Calculated properties

With MACE-MPA-0 (machine-learned potential), we obtain for Cu₇Ag₂ (space group Immm, No. 71) a mean atomic volume of 13.5 Å³/atom. Calculations on Cd₅Pd₄ (space group I4/mmm, No. 139) with PBEsol yield a mean atomic volume of 17.0 Å³/atom. Calculations on LaCaPTe (space group R3m, No. 160) with SevenNet-0 (machine-learned potential) yield a mean atomic volume of 30.1 Å³/atom. With r²SCAN, we obtain for PbMgAsO4F (space group C2/c) a mean atomic volume of 13.3 Å³/atom. Calculations on Ag₃CuP₄Se₄ (space group Pm, No. 6) with r²SCAN yield a mean atomic volume of 21.8 Å³/atom. With PBEsol, we obtain for Ni4Au3 (space group I4/mmm) a mean atomic volume of 13.3 Å³/atom. With r²SCAN, we obtain for CrPd3Cu3 (space group P63/m) (remark: not the ground state) a mean atomic volume of 13.6 Å³/atom. Calculations on Mg₅SrTe₆ (space group C2/m, No. 12) with HSE06 yield a mean atomic volume of 27.9 Å³/atom. With HSE12s, we obtain for PdZnIr₂La₂ (space group C2/m, No. 12) a mean atomic volume of 19.3 Å³/atom. With r²SCAN, we obtain for Ga₅PtSc₃ (space group P6̄2m, No. 189) a mean atomic volume of 17.4 Å³/atom. Calculations on Ca₆Li₂NaN₃Te₃ (space group C2/m, No. 12) with HSE06 yield a mean atomic volume of 20.9 Å³/atom. With MACE-MPA-0 (machine-learned potential), we obtain for InZrSb₂ (space group Amm2, No. 38) a mean atomic volume of 25.1 Å³/atom. Calculations on Ru₅Nb₃Ti₂ (space group C2/m, No. 12) with r²SCAN yield a mean atomic volume of 15.2 Å³/atom. With PET-MAD-S 1.6 (machine-learned potential), we obtain for Pb₂Ge₅Se₅Te₂ (space group Imm2, No. 44) a mean atomic volume of 26.9 Å³/atom. With PBEsol, we obtain for Pt₂Pd₃Mn (space group C2, No. 5) (remark: not the ground state) a mean atomic volume of 14.5 Å³/atom. With HSE06, we obtain for Zn₃CdMgTe₅ (space group Imm2, No. 44) a mean atomic volume of 31.1 Å³/atom.